Compound	Case	Method	Remark	Result
third intermediate in the aqueous cleavage of the Si-N bond of SiF3-NHSiH3 (a cluster model of silicon nitride) by HF with acetic acid	3 further explicit waters, etchant at 1 mol/L, its parts already together, associative path; at this point: adduct	ωB97M-V/SMD//B3LYP-D4	-	Si-N Wiberg bond order (bond to the leaving group) 0.43; intrinsic atomic orbital charge on the central Si 1.98 e; intrinsic atomic orbital charge on the leaving N -0.94 e; Si-O Wiberg bond order (new bond) 0.42
AlN(0001), with NH2 on three in four of the top Al atoms and NH3 on the rest, after replacing 1.0 NH2 per nm² by F	reaction NH2(surface) + HF(g) → F(surface) + NH3(g), 1.00 nm² cell	rev-vdW-DF2//r²SCAN+rVV10	not checked against measurements; the polar slab has an unscreened field	mean reaction energy (from zero up to this coverage) -1.66 eV
gas-phase dissociative electron attachment e⁻ + GaH2(NHtBu) → GaH2⁻ + NHtBu	-	CCSD(T)//ωB97X-D3(BJ)	not checked against measurements	thermochemical threshold energy at 0 K 2.65 eV
EtCOOH adsorbed on α-quartz SiO2(0001) with 9.7 geminal silanols per nm²	undissociated, 0.70 molecules/nm²	r²SCAN+rVV10	this method missed its lab check	adsorption energy (negative if bound) -0.76 eV